Simulation summary

We ran r²SCAN on an SnS-type monolayer of Pb2SSe (Pb and S above, Pb and Se below) (relaxed from a polar start) (remark: not checked against measurements) and found that its lattice constant along the armchair (AC) axis is 4.353 Å, its unit-cell length along the zig-zag direction is 4.296 Å, its thickness between the outermost atomic planes is 2.85 Å, its in-plane polar displacement of the cations along the armchair (AC) direction is 0.164 Å, its in-plane dipole moment per unit area (2D polarization) is 122 pC/m and its change in electrostatic potential from the vacuum below to the vacuum above is 0.094 V.